{"compound": "a Si dangling bond (backed by three O) near the interface of SiO2 on Si0.75Ge0.25(001) strained to Si", "system": "3.6 Å into the amorphous SiO2 from interface 2, total charge 0, reaction: Si• + H2 → Si-H + H", "method": "DFT-HSE06", "remark": "one path at one site in one model; the products have a lower arrangement; this method missed its lab check", "ΔEFS vs. DB⁰ + H2(g) [eV]": 0.32}
{"compound": "a Ga dangling bond (backed by three N) near the interface of SiO2 on the polar faces of GaN", "system": "0.7 Å into the GaN from interface 1, the Ga face, (0001), of GaN against SiO2, total charge 0, reaction: Ga• + H2 → Ga-H + H", "method": "DFT-HSE06", "remark": "one path at one site in one model; the released atom ends up bonded, not free; not checked against measurements", "ΔEFS vs. DB⁰ + H2(g) [eV]": 0.69, "ΔE(∞), reactants and products each at infinite separation [eV]": 1.19}
{"compound": "threefold-coordinated C atom with one dangling bond and three Si neighbours, near the interface between SiO2 and the polar (0001) and (000-1) faces of 4H-SiC (model no. 4)", "system": "0.8 Å into the 4H-SiC from interface 2, the C face, (000-1), of 4H-SiC against SiO2, total charge 0, reaction: C• + H2 → C-H + H", "method": "DFT-r2SCAN", "remark": "one path at one site in one model; the products have a lower arrangement; the same calculation in HSE06 missed its lab check", "ΔEFS vs. DB⁰ + H2(g) [eV]": 0.55}
{"compound": "Si(110) with a SiO2 interlayer beneath HfO2", "system": "Si dangling bond (backed by three Si, a centre of the Pb family) near the interface, 0.7 Å into the Si from interface 1, the upper (110) face of Si against SiO2, total charge 0, reaction: Si• + H2 → Si-H + H", "method": "r2SCAN+rVV10", "remark": "one path at one site in one model; the end was held apart, and is no minimum; the same calculation in HSE06 missed its lab check", "ΔEFS vs. DB⁰ + H2(g) [eV]": 1.09}
{"compound": "near-interface dangling-bond defect on a Si atom bonded to three O atoms, in SiO2 on (001) silicon (model 2)", "system": "2.6 Å into the amorphous SiO2 from interface 1, total charge 0, reaction: Si• + H2 → Si-H + H", "method": "DFT-r2SCAN", "remark": "one path at one site in one model; the products have a lower arrangement; the same calculation in HSE06 missed its lab check", "ΔEFS vs. DB⁰ + H2(g) [eV]": 0.43}
{"compound": "dangling bond on an N atom bonded to two Ga and one Al, near Si3N4/polar-Al0.25Ga0.75N interfaces", "system": "0.9 Å into the Al0.25Ga0.75N from interface 2, the N face, (000-1), of Al0.25Ga0.75N against Si3N4, total charge 0, reaction: N• + H2 → N-H + H", "method": "DFT-HSE06", "remark": "one path at one site in one model; the released atom ends up bonded, not free; an end point may not be fully relaxed; the path dips below its end; not checked against measurements", "ΔEFS vs. DB⁰ + H2(g) [eV]": -0.49}
{"compound": "an N dangling bond (backed by two Si) near the interface of Si3N4 on Si(001)", "system": "3.0 Å into the amorphous Si3N4 from interface 1, total charge 0, reaction: N• + H2 → N-H + H", "method": "HISS", "remark": "one path at one site in one model; the released atom ends up bonded, not free; an end point may not be fully relaxed; the path dips below its end; not checked against measurements", "ΔEFS vs. DB⁰ + H2(g) [eV]": -0.56}